First-principles data

formula; symmetry; case; method; result
Zr4GaC2; #63; -; DFT-r2SCAN; "rigidity modulus 103 GPa; Young's modulus (Y) 255 GPa"
ordered Sn0.5Ge0.5O2; #65; H_i; derived from HSE06, and from a hydrogen-like model (on r2SCAN's band mass), and from the study of a defect (r2SCAN, against HSE06's band edges); formation energy of H⁺ with the Fermi level at the H donor level 1.13 eV
BiScTeO6; #163; (0001) surface; band alignment in G0W0 (on r2SCAN's bands); "G₀W₀ ionisation potential (IP) 6.56 eV; EA (G0W0) 2.47 eV; G0W0 valence band offset Ev(Si) − Ev(material) for the most stable surface 0.62 eV; lower of the G0W0 electron and hole injection barriers from silicon 0.62 eV; G0W0 electron injection barrier from Si at the most stable facet 2.15 eV"
TiCoPt2; #123; -; DFT-r2SCAN; "elongation of the equilibrium crystal shape 1; flatness of the Wulff construction 1.02; Wulff-averaged surface energy 2.28 J/m2; formation energy at a particle size of 5 nm -0.505 eV per atom; equilibrium crystal shape (ECS) sphericity Ψ 0.93"
Ni(OH)F; #160; -; r2SCAN+U+rVV10; "rigidity modulus 21 GPa; Young's modulus (Y) 58 GPa"
V8GaC4; #164; -; DFT-r2SCAN; atomic volume 11.1 Å3/atom
Hf2Ta3Si4; #92; -; DFT-r2SCAN; B0 195 GPa
In2SnBr6; R3; (0001) surface; HSE06, as a correction to r2SCAN+rVV10; "ionization energy I from DFT-HSE06 6.54 eV; HSE06 electron affinity of the most stable surface 3.94 eV"